Computed values

ZnMgO₂ (space group Pmc2₁, no. 26), substitutional Re on the Mg site, chemically ordered alloy by hybrid DFT (HSE06) -> dNN(Re–O) at q = +4 1.78 Å, Δr(Re) from the lattice site, q = +4 0.29 Å, dNN(Re–O) at q = +3 1.83 Å, Δr(Re) from the lattice site, q = +3 0.35 Å, dNN(Re–O) at q = +2 1.85 Å, Δr(Re) from the lattice site, q = +2 0.38 Å